First-principles data

## amorphous HfO$_2$ film surface with an areal OH density of 6.7/nm², reaction Hf(NEtMe)4 → HfC12H32N4(H)* (in which the surface's O-H bond parts, with what it took from the surface in brackets; Hf(NEtMe)4 = tetrakis(ethylmethylamido)hafnium), simulation cell cross-section 1.19 nm²
HSE06-D3(BJ)//r2SCAN+rVV10 results
remark: r2SCAN+rVV10 missed its lab check on barriers; one patch of a glass that a learned potential made
apparent activation energy relative to the separated reactants: -1.75 eV

## bare TiN(100), reaction Ru(cymene)(chd) → Ru(chd)* + cymene* (Ru(cymene)(chd) = (1,3-cyclohexadiene)(p-cymene)ruthenium) at a full inhibitor layer of bis(dimethylamino)dimethylsilane (bound by SiMe2(NMe2)2 → SiC4H12N* + C2H6N*; 1.1 per nm²), 1.78 nm² cell
r2SCAN+rVV10 results
remark: not checked against measurements; from a constrained structure, not a true saddle; its electronic state is in doubt
apparent activation energy relative to the separated reactants: 4.18 eV
E$_a$ from the adsorbed state: 5.03 eV

## methylated a-SiO$_2$ slab modeling SiOCH, bearing 2.8 Si-CH$_3$ groups and 1.4 OH groups per nm², reaction O-H* + AlHMe2 → O-AlHMe* + CH4 (AlHMe2 = hydridodimethylaluminium) at a full inhibitor layer of (dimethylamino)trimethylsilane (bound by SiMe3(NMe2) + H* → SiC3H9* + C2H7N; 0.7 per nm²), simulation cell cross-section 1.45 nm²
rev-vdW-DF2//r2SCAN+rVV10 results
remark: not checked against measurements; one patch of a glass that a learned potential made; the slab may have a lower form
apparent activation energy relative to the separated reactants: 0.68 eV
E$_a$ from the adsorbed state: 1.44 eV
ΔE$_{TS}$ = E$_{TS}$(with inhibitor) − E$_{TS}$(without inhibitor), best site on each surface: 1.17 eV
ΔE$_{rxn}$ (separated reactants → adsorbed products): -1.44 eV
reaction energy from the separated reactants to the separated products: -1.10 eV

## bare Cu(111), reaction Hf(NMe2)4 → Hf(NMe2)3* + NMe2* (Hf(NMe2)4 = tetrakis(dimethylamido)hafnium) at a full inhibitor layer of isopropanol (bound by iPrOH → C3H7O* + ½ H2; 3.4 per nm²), 1.48 nm² cell
optB88-vdW//r2SCAN+rVV10 results
remark: not checked against measurements; from a constrained structure, not a true saddle; the inhibitors move aside, over an unknown barrier
apparent activation energy relative to the separated reactants: 1.47 eV
E$_a$ from the adsorbed state: 2.30 eV

## clean W(110), reaction HfCl4 → HfCl3* + Cl* at a full inhibitor layer of pinacolborane (bound by HBpin → BC6H12O2* + ½ H2; 2.7 per nm²), less one molecule per cell,, simulation cell cross-section 1.48 nm²
r2SCAN+rVV10 results
remark: not checked against measurements; the inhibitors move aside, over an unknown barrier
apparent activation energy relative to the separated reactants: -2.86 eV
E$_a$ from the adsorbed state: 0.20 eV
ΔE$_{TS}$ = E$_{TS}$(with inhibitor) − E$_{TS}$(without inhibitor), best site on each surface: 0.16 eV
ΔE$_{rxn}$ (separated reactants → adsorbed products): -2.87 eV

## clean Ru(0001), reaction HfCp2Me2 → C12H15Hf* + H* (by C-H scission; HfCp2Me2 = bis(cyclopentadienyl)dimethylhafnium) at a full inhibitor layer of acetylacetone (enol) (bound by Hacac → C5H7O2* + ½ H2; 2.5 per nm²), less one molecule per cell,, simulation cell cross-section 1.57 nm²
rev-vdW-DF2//r2SCAN+rVV10 results
remark: not checked against measurements
apparent activation energy relative to the separated reactants: -0.06 eV
E$_a$ from the adsorbed state: 0.85 eV
ΔE$_{TS}$ = E$_{TS}$(with inhibitor) − E$_{TS}$(without inhibitor), best site on each surface: 0.97 eV
ΔE$_{rxn}$ (separated reactants → adsorbed products): -0.80 eV

## O-precovered Mo(110) (θ = 0.5 ML, threefold hollows, 2×1 structure), reaction MoO2Cl2 → MoOCl2* + O* at a full inhibitor layer of butanethiol (bound by BuSH → C4H9S* + ½ H2; 5.0 per nm²), less one molecule per cell,, simulation cell cross-section 1.82 nm²
r2SCAN+rVV10 results
remark: not checked against measurements; from a constrained structure, not a true saddle; the inhibitors move aside, over an unknown barrier; the reference layer relaxed to a lower form; the top may be a constrained point on the way into the layer
apparent activation energy relative to the separated reactants: -0.21 eV
ΔE$_{TS}$ = E$_{TS}$(with inhibitor) − E$_{TS}$(without inhibitor), best site on each surface: 1.98 eV

## amorphous Al$_2$O$_3$ (7.2 OH nm⁻²) after the ligand exchange O-H* + RuCp2 → O-Ru(C$_5$H$_5$)* + CpH, reaction Ru(C5H5)* + H2 → RuH* + CpH, simulation cell cross-section 1.11 nm²
HSE06-D3(BJ)//r2SCAN+rVV10 results
remark: not checked against measurements; a lower path may exist; one patch of a glass that a learned potential made; the slab has a lower form
apparent activation energy relative to the separated reactants: 1.16 eV